First-principles data

We ran r2SCAN+rVV10 on LaAsTe(101) (Pnma) on a NaMgAs(001) (P4/nmm) substrate and found that its work of separation W_sep is 0.584 J/m^2, its shortest interatomic distance across the interface is 2.85 Å and its interface dipole (ID) is 0.906 eV.
When Pmc21 InGaN2(010) [wurtzite (10-10)] on C2/m HgCdO2(100), fit 2 is calculated with r2SCAN+rVV10, the work of separation W_sep is 0.985 J/m^2, the shortest interatomic distance across the interface is 1.49 Å and the interface dipole (ID) is -0.486 eV.
When W(110) in contact with Mo2C(110) (ζ-Fe2N type) is calculated with r2SCAN+rVV10, the work of separation W_sep is 4.66 J/m^2, the W_adh (upper limit 2 × metal surface energy) is 4.66 J/m^2, the Young's contact angle is 79.0 ° and the interface distance d_int is 1.98 Å.
We ran r2SCAN+rVV10 on InAs(110) (F-43m) on a HfSiO4(100) (I41/amd) substrate and found that its work of separation W_sep is 0.817 J/m^2, its shortest interatomic distance across the interface is 2.28 Å and its interface dipole (ID) is -0.0850 eV.
We ran r2SCAN+rVV10 on P21/c Pt5Se4(001) on P-6m2 WC(10-11) and found that its work of separation W_sep is 2.64 J/m^2, its shortest interatomic distance across the interface is 2.45 Å and its junction contact potential is 0.969 eV.
We ran r2SCAN+rVV10 on PbS(110) (Fm-3m) on an InGaAs2(100) (P-4m2) [zincblende (110)] substrate, fit 2 and found that its work of separation W_sep is 1.02 J/m^2, its shortest interatomic distance across the interface is 2.56 Å and its interface dipole (ID) is -0.602 eV.
We ran r2SCAN+rVV10 on LaMg3(110) (Fm-3m) on a TaN(100) (Fm-3m) substrate, fit 2 and found that its work of separation W_sep is 1.94 J/m^2, its shortest interatomic distance across the interface is 2.13 Å and its junction contact potential is 0.622 eV.
When I4/mmm WSi2(001) on Fm-3m PmPo(100) is calculated with r2SCAN+rVV10, the work of separation W_sep is 2.22 J/m^2, the shortest interatomic distance across the interface is 3.09 Å and the junction contact potential is 1.27 eV.
When Pnma CaTiO3(010) on P63mc GaN(11-20) is calculated with r2SCAN+rVV10, the work of separation W_sep is 2.42 J/m^2, the shortest interatomic distance across the interface is 1.93 Å and the interface dipole (ID) is -0.180 eV.
We ran r2SCAN+rVV10 on Li(100) (Im-3m) on a LaCd(100) (Pm-3m) substrate and found that its work of separation W_sep is 1.48 J/m^2, its shortest interatomic distance across the interface is 2.63 Å and its junction contact potential is -0.837 eV.
We ran r2SCAN+rVV10 on NiB(110) (Cmcm) on a Ru(10-10) (P63/mmc) substrate, fit 4 and found that its work of separation W_sep is 4.82 J/m^2, its shortest interatomic distance across the interface is 2.14 Å and its junction contact potential is -0.140 eV.
When Cmc21 WP2(010) on P4/mbm Hf3Si2(111) is calculated with r2SCAN+rVV10, the work of separation W_sep is 3.35 J/m^2, the shortest interatomic distance across the interface is 2.53 Å and the junction contact potential is 1.15 eV.
When Ta4N5(001) (I4/m) on a Xe(100) (Fm-3m) substrate is calculated with r2SCAN+rVV10 (remark: this method failed a lab check: work of separation), the work of separation W_sep is 0.276 J/m^2.
We ran r2SCAN+rVV10 on Fe4N(110) (Pm-3m) on a W(110) (Im-3m) substrate and found that its work of separation W_sep is 4.82 J/m^2, its shortest interatomic distance across the interface is 2.45 Å and its junction contact potential is -0.879 eV.
We ran r2SCAN+rVV10 on C2/m CuAl(001) on Fm-3m LaH2(111) and found that its work of separation W_sep is 1.90 J/m^2, its shortest interatomic distance across the interface is 1.65 Å and its junction contact potential is 1.90 eV.
We ran r2SCAN+rVV10 on CdTe(110) (F-43m) on a ZnS(110) (F-43m) substrate and found that its work of separation W_sep is 0.264 J/m^2, its shortest interatomic distance across the interface is 2.67 Å and its interface dipole (ID) is -0.321 eV.